First-principles data

Compound & Functional & Result \\
\hline
P for Si in plane 1 (site 3, with 4 Ti and 2 Si as neighbours) at a contact of amorphous Ti0.50Si0.50 on Si, sample 7 & a tunnelling model on r2SCAN (VASP, relaxed) & log10 of the specific contact resistivity in Ω·cm² -9.23 \\
C hop NH (O site) → Si⁴⁺ → O at SiO2/Si(001) (model A, around site 25, Si-O-Si = 148° and 114°) & PET-MAD (a learned potential) & energy difference for the hop (final minus initial) 1.81 eV; E_m 4.24 eV \\
arsenic diffusion along the Si³⁺–O–Si⁴⁺ bridge (no. 6, bond angle 131°) in SiO2/Si(110) interface model A & r2SCAN (VASP, relaxed, arrangements: 3, test path: True) & energy difference for the hop (final minus initial) 0.282 eV; E_m 0.747 eV \\
O/Ru(0001) & the mean of r2SCAN and BEEF-vdW & energy of adsorption of oxygen at 1/4 ML surface coverage -2.86 eV; differential adsorption energy of oxygen on going from 1/4 to 1/2 monolayer -2.26 eV; incremental adsorption energy of O from 1/2 to 1 ML coverage -1.68 eV; work function at 1/4 ML relative to the clean surface 0.25 eV; frequency of the oxygen vibration normal to the surface at 1/4 ML coverage 481 cm⁻¹; energy of interchanging the first and second layers of the O-covered surface 0.00 eV atom⁻¹ \\
insertion of CF(OH) into the H3Si–SiH3 bond & CCSD(T) (PySCF, basis: jun-cc-pV(T+d)Z, threshold: 3e-05) & energy barrier of the insertion reaction 71.31 kJ/mol; energy of reaction -158.38 kJ/mol; singlet-to-triplet excitation energy of the inserting species 235.47 kJ/mol \\
Na hopping along O-Sb(for Si⁴⁺)-S(for O) in amorphous SiO2, model D (around 16: Si-O-Si 115° and 123°) & PET-MAD (a learned potential) & energy of formation relative to the atom in the silicon crystal -4.47 eV; energy difference for the hop (final minus initial) 0.181 eV \\
Σ19(116) grain boundary in Cu, second form, with C in hole 1 and C for its roomy atom & PET-MAD (a learned potential) & GB segregation energy E_seg per defect 0.282 eV; grain boundary energy per unit area 1.05 J/m²; GB expansion e_GB 0.663 Å \\
Si0.5Ge0.5 contacted by amorphous Ti0.50(Si,Ge)0.50 with indium substituted for germanium at site 17 of the film (adjacent to 5 Ti, 1 Ge and 3 Si, wide sample 3) & a tunnelling model on HSE06 (VASP, unrelaxed) & log10 of the specific contact resistivity in Ω·cm² -8.79 \\
oxygen on Au(111) & BEEF-vdW (VASP, free layers: 2, layers: 4) & energy of adsorption of oxygen at 1/4 ML surface coverage -0.068 eV; work function at 1/4 ML relative to the clean surface 0.54 eV; frequency of the oxygen vibration normal to the surface at 1/4 ML coverage 343 cm⁻¹ \\
substitutional B on Si site 4 of plane 5, with 4 Si nearest neighbors, in sample 1 of an amorphous Ti0.50Si0.50 contact to Si & a tunnelling model on r2SCAN (our DFT code, unrelaxed) & log10 of the specific contact resistivity in Ω·cm² -9.34 \\
Si hopping along Ge(for Si³⁺)-O-Si⁴⁺ at a Si(110)/SiO2 interface, model D (across 3: Si-O-Si 125°) at -3.0% strain & PET-MAD (a learned potential) & energy difference for the hop (final minus initial) 1.39 eV; E_m 1.42 eV \\
substitutional Sn on Si site 2 (4 Si neighbors) in layer 4 of the a-Ti0.33(Si,Ge)0.67/Si0.5Ge0.5 contact (sample 3) & r2SCAN (VASP, relaxed, spin orbit: False) & E_seg relative to the bulk 0.104 eV; electron injection barrier shift -0.0228 eV; added volume ΔV from the dopant 7.59 Å³ \\